[r2SCAN] Zn2InGaO5 (space group R3m): net magnetic moment μ = 0.00 μ_B/atom
[HSEsol] PbMg7Cd24Te32 (space group Fmm2): net magnetic moment μ = 0.00 μ_B/atom
[r2SCAN] NbF4 (space group I4/mmm): net magnetic moment μ = 0.00 μ_B/atom
[r2SCAN] Ca3Al2O6 (space group P1): net magnetic moment μ = 0.00 μ_B/atom
[r2SCAN+rVV10] Tl16Hg7PtTe16 (space group P1): net magnetic moment μ = 0.00 μ_B/atom
[PBEsol] Zr8C4N3 (space group C2/m): net magnetic moment μ = 0.00 μ_B/atom
[HSE06] Na3AgSn2O6 (space group C2/m): net magnetic moment μ = 0.00 μ_B/atom
[r2SCAN] CuAu6Zn2 (space group P42/mnm): net magnetic moment μ = 0.00 μ_B/atom
[r2SCAN] PdAu6 (space group R-3m): net magnetic moment μ = 0.00 μ_B/atom
[r2SCAN] CsNbF6 (cesium hexafluoroniobate(V)) (space group R-3): net magnetic moment μ = 0.00 μ_B/atom
[r2SCAN] Y5Ir19P12 (space group P-62m): net magnetic moment μ = 0.00 μ_B/atom
[PBEsol] CdIn16Ge7Te32 (space group I-4): net magnetic moment μ = 0.00 μ_B/atom
[HSEsol] MgCd7In16Br32 (space group C2/m): net magnetic moment μ = 0.00 μ_B/atom
[r2SCAN] Sr4Ag3Cd (space group Pmm2): net magnetic moment μ = 0.00 μ_B/atom
[r2SCAN+U+rVV10] AgFe2Cl6 (space group C2) (remark: the magnetic order is undecided): net magnetic moment μ = 0.11 μ_B/atom
[r2SCAN] NiMo6Te8 (space group P1): net magnetic moment μ = 0.00 μ_B/atom
[r2SCAN+D4] Hf2SiAsTe2 (space group P-4m2): net magnetic moment μ = 0.00 μ_B/atom
[HSE06] Be7ZnSi8As4P12 (space group P1): net magnetic moment μ = 0.00 μ_B/atom
[r2SCAN] NbPd6Ag (space group Cmmm): net magnetic moment μ = 0.00 μ_B/atom
[r2SCAN+rVV10] D022 niobium trialuminide: net magnetic moment μ = 0.00 μ_B/atom
[r2SCAN] Sr4Nb5O15 (space group C2/c): net magnetic moment μ = 0.00 μ_B/atom
[r2SCAN] ordered Hf0.5Zr1.5C (space group R-3m): net magnetic moment μ = 0.00 μ_B/atom
[HSE06] Sr2YTaO6 (space group P21/c): net magnetic moment μ = 0.00 μ_B/atom
[r2SCAN] HoNiSi2 (space group Cmcm) (remark: 4f moments left out): net magnetic moment μ = 0.00 μ_B/atom